Computed values

| Compound | Space group | System | Functional | Remark | Result |
|---|---|---|---|---|---|
| anatase (TiO2) | - | Mn(Ti), charge 0, spin 3/2, about D2d symmetry, nucleus: O with 1 Mn at 1.89 Å and 2 Ti at 1.94 to 1.95 Å, 1.89 Å from the atom with the most spin, mean of 2 alike | HSE06 | - | principal ¹⁷O hyperfine value (smallest in size) -0.49 MHz; principal ¹⁷O hyperfine value (middle in size) -6.33 MHz; principal ¹⁷O hyperfine value (largest in size) 7.16 MHz; core-polarization part of the isotropic ¹⁷O hyperfine coupling -0.27 MHz |
| alpha-Al2O3 | R-3c | Re on Al's site, charge +1, spin 3/2, about C3 symmetry, nucleus: Al with 6 O at 1.84 to 1.99 Å, 3.56 Å from the atom with the most spin, mean of 3 alike | HSE06 | the isotropic part lacks core polarization | principal ²⁷Al hyperfine value (smallest in size) 3.70 MHz; principal ²⁷Al hyperfine value (middle in size) 3.78 MHz; principal ²⁷Al hyperfine value (largest in size) 5.97 MHz |
| GaN | - | nearest-neighbor Li(Ga)–B(Ga) pair, charge -1, spin 1/2, about C1 symmetry, nucleus: Ga with 4 N at 1.94 to 2.00 Å, 3.27 Å from the atom with the most spin | r²SCAN on HSE06 geometries | - | net spin on the atom (in its Voronoi cell) -0.002 electrons |
| gallium zinc oxide (amorphous, 5 Ga per 1 Zn) | - | O atom (neighbours Ga at 1.83 Å (which has 4 O), Ga at 1.91 Å (4 O), Zn at 2.00 Å (5 O); 2.59 Å from the defect) at an O vacancy (charge 0; the missing O was bonded to 3 Ga; nearest metals Ga at 1.5 Å, Ga at 1.8 Å, Ga at 2.4 Å, Zn at 3.2 Å and Ga at 3.5 Å), convolved with a 1 eV broadening function, energies calibrated on the observed peak of ZnO | r²SCAN with half a core hole | such values missed their lab check; a learned potential made the glass | onset of the O K-edge absorption (where the cross-section reaches 0.25 Mb) 532.13 eV; centroid of the O K-edge absorption (over 528 to 548 eV) 538.94 eV; peak energy of the O K-edge absorption (1st of 5 peaks) 534.7 eV; peak energy of the O K-edge absorption (2nd of 5 peaks) 538.1 eV; peak energy of the O K-edge absorption (3rd of 5 peaks) 540.2 eV; peak energy of the O K-edge absorption (4th of 5 peaks) 542.4 eV |
| monoclinic ZrO2 | - | Zn(Zr), charge -1, spin 1/2, about C1 symmetry, nucleus: O with 3 Zr at 2.15 to 2.24 Å and 1 Zn at 2.34 Å, 2.61 Å from the atom with the most spin | DD-PBE0 on HSE06 geometries | this charge is never the stable one | isotropic ¹⁷O hyperfine coupling a -7.37 MHz; axial ¹⁷O hyperfine coupling b (A∥ = a + 2b) -7.27 MHz; quadrupole coupling eQVzz/h of ¹⁷O -1.01 MHz; net spin on the atom (in its Voronoi cell) 0.041 electrons |
| Ru | P63/mmc | cleavage along a (0001) plane doped with Os at Ru sites, osmium sheet concentration 3.95/nm², equivalent to 1 in every 4 primitive planar cells, neutral supercell, split at an interlayer distance of 2.13 Å | r2SCAN | - | traction (at a rigid opening of 0.25 Å) 34.0 GPa; traction (at a rigid opening of 0.45 Å) 40.2 GPa; traction (at a rigid opening of 0.51 Å) 40.5 GPa; traction (at a rigid opening of 0.65 Å) 39.5 GPa; traction (at a rigid opening of 0.9 Å) 34.8 GPa; traction (at a rigid opening of 1.4 Å) 21.9 GPa |
| interstitial O in amorphous InGaZnO4 | - | at a site where it rests at charge 0 as a peroxide ion, with O bonded to Ga at 1.86 Å, and O bonded to Zn at 2.01 Å, In at 2.15 Å | r2SCAN | a learned potential made the glass; not checked against measurements, and a related check on crystals missed; the RPA puts such levels lower in energy; one site in one model; includes a lasting rearrangement of the glass | transition level below conduction band (0/-2) 0.94 eV |
| a single Na adatom on Si(111), with one F on each top Si atom | - | - | r²SCAN+rVV10 | this method missed its lab check on barriers; may depend on the cell and k-mesh; an idealized termination | hopping diffusion barrier in the easiest direction 0.199 eV |